NpRb₂S₄Y in P2/m / r²SCAN+rVV10 / total magnetic moment per atom: 0.00 Bohr magnetons per atom
Pb4As2S6ICl in Pmn21 / r²SCAN+rVV10 / cell volume per atom: 26.0 Å³ per atom
F₄SnSr in P4/nmm / GW (G0W0 from r²SCAN) / calculated E_gap: 5.73 eV
H₃KS₂ in Cmc2₁ / r²SCAN+rVV10 / CBM effective mass: 0.92 m0
NiPd₂Te₂ in Ibam / r²SCAN / Vzz(Ni): 2.95 ×10²¹ V/m² / EFG asymmetry (Ni): 0.55 / size of the Ni NMR quadrupolar coupling CQ: 11.6 MHz / highest ν_NQR(Ni): 6.06 MHz / Vzz(Pd): -2.90 ×10²¹ V/m² / EFG asymmetry (Pd): 0.95
HfTa₄W in C2/m / r²SCAN / lightness in the CIE L*a*b* color space: 75 / CIE a*: 5 / colour coordinate b*: 4 / chroma C*: 7
Ni₃Si₄Zr₂ in Cmce / r²SCAN / unscreened Drude ħω_p: 3.08 eV / lowest principal unscreened plasma frequency: 2.39 eV / lowest plasmon excitation energy: 19.37 eV / αs (opaque sample): 47 % / fraction of daylight transmitted by a 10-nm-thick film: 26 % / width of the hyperbolic region: 0.00 eV
SrPdGa3 in I4mm / r²SCAN / Sr 4d PDOS at EF (states/eV/Sr atom): 0.39 / Pd 4d PDOS at EF (states/eV/Pd atom): 0.21 / Ga 4s PDOS at EF (states/eV/Ga atom): 0.056 / Ga 4p PDOS at EF (states/eV/Ga atom): 0.34